DFT results

r2SCAN predicts that the Ti3SrO7(100) surface (P2_1/m) has a surface energy of 0.92 J/m2. r2SCAN gives the BiPb2In(111) surface (I4/mmm) (remark: perhaps lowered by a distortion) a surface energy of 0.29 J/m2. r2SCAN predicts that the (001) surface of Cs2CdTiMo4O16 (P-1) (remark: may be polar) has a surface energy of 0.68 J/m2. r2SCAN gives the MoTaAs2(20-21) surface (P-6m2) a surface energy of 1.85 J/m2. r2SCAN+rVV10 predicts that the (NO)F·3HF(010) surface (Cc) has a surface energy of 0.24 J/m2. r2SCAN gives the (101) surface of KBa2Bi2O7 (I4/mmm) a surface energy of 0.62 J/m2. r2SCAN+rVV10 gives the MgBr2·6H2O(110) surface (C2/m) a surface energy of 0.18 J/m2. r2SCAN+rVV10 predicts that the SnGa3LiP4(11-20) surface (R3m) has a surface energy of 0.94 J/m2.